{"formula": "MnMgSeTe", "sg": "Pmm2", "xc": "PBEsol", "formation energy [eV per atom]": -0.56}
{"formula": "Hf3WO8", "sg": "Cmmm", "xc": "PBE", "remark": "doubtful", "formation energy [eV per atom]": -2.91}